DFT results

Crystal; Space group; System; Theory; Remark; Result
amorphous InGaZnO4 of low density (5.24 g/cm³); -; "O atom (bonded to 1 In, 1 Ga and 1 Zn; 3.58 Å from the defect) at interstitial H (charge -1; as a hydroxyl; nearest metals Ga at 2.4 Å, Zn at 2.5 Å, Zn at 2.5 Å, In at 2.6 Å and In at 3.1 Å)"; HSE06 on r²SCAN geometries; "such values missed their lab check; a learned potential made the glass; metals trap two of the electrons, and in HSE06 such forms are almost never as stable as charge +1; includes a lasting rearrangement of the glass"; quadrupole coupling C_Q of ¹⁷O 4.18 MHz
bare (001)-oriented monoclinic HfO2 surface; -; ordered monolayer of the thiol C12H23F3S (R-SH → RS* + H*, R = 12,12,12-trifluorododecyl, H* on a surface anion), coverage 3.79 molecules nm⁻², 1 per surface cell; optB88-vdW on rev-vdW-DF2 geometries; "this kind of calculation missed its lab check; such changes were mostly too negative"; change in work function on coating (the step in the vacuum level, with no band bending) 1.38 eV
amorphous SiO2 with 4.1 OH per nm²; -; "band of the bend of OH bonded to Si (mixed with the Si-O stretch of OH bonded to Si; motion of the slab's own bonds; the 2nd highest in wavenumber of 4 such; one mode per cell) at the reacting site before the step O-H* + SiMe2(NMe2)2 → O-SiMe(NMe2)2* + CH4, 1.5 nm² cell"; DFT (PBEsol); "such values missed their lab check in r2SCAN+rVV10; one small patch, and a learned potential made the glass"; harmonic wavenumber 1057 cm-1
a 4-atom Ti cluster on bare Si(100), with buckled dimers (p(2×2)); -; unreacted with the surface; r²SCAN+rVV10; "this method missed its lab check; may include a change of the surface itself; an atom lies within the surface; a much lower form may have been missed; the flat form isn't level"; energy of the heaped or upright form less the flat-lying form 1.26 eV
cubic ruthenium metal (Ru); Fm-3m; Ru vacancy at the intrinsic stacking fault on (111); RPBE on rescaled r²SCAN geometries (VASP); not checked against measurements; "segregation energy (on the site nearest the fault plane, negative if bound) 0.046 eV; segregation energy (on the lowest site near the fault, negative if bound) -0.082 eV"
gas-phase dissociative ionization e⁻ + BH(OMe) → B(OMe)⁺ + H + 2 e⁻; -; -; PBE0-D3(BJ)//ωB97X-D3(BJ); not checked against measurements; thermochemical threshold energy at 0 K 11.32 eV
NH2/NH-terminated amorphous Si3N4 (4.3 NH2/nm², 4.3 NH/nm²); -; reaction NH2* + MeSO3H → O3SMe* + NH3 (MeSO3H = methanesulfonic acid), 1.16 nm² surface unit cell, gas-phase pressure of 10 Pa; transition-state theory on rev-vdW-DF2//r²SCAN+rVV10; "this method missed its lab check on sticking probabilities; its edge-sharing tetrahedra may be unusually reactive; one patch of a glass that a learned potential made; the slab has a lower form"; "log10 of the net rate per site in s⁻¹, ignoring competing reactions (150 °C) 3.7; log10 of the net rate per site in s⁻¹, ignoring competing reactions (250 °C) 2.9; log10 of the net rate per site in s⁻¹, ignoring competing reactions (350 °C) 2.2; log10 of the net rate per site in s⁻¹, ignoring competing reactions (450 °C) 1.8"
clean molybdenum (110) surface; -; pinacolborane adsorbed, 1.12 nm² surface unit cell; transition-state theory on rev-vdW-DF2//r²SCAN+rVV10; this method missed its lab check on desorption; "Arrhenius activation energy of molecular desorption (250 °C) 1.80 eV; log10 of the rate constant of molecular desorption in s⁻¹ (150 °C) -3.9; log10 of the rate constant of molecular desorption in s⁻¹ (250 °C) 0.2; log10 of the rate constant of molecular desorption in s⁻¹ (350 °C) 3.0; log10 of the rate constant of molecular desorption in s⁻¹ (450 °C) 4.9"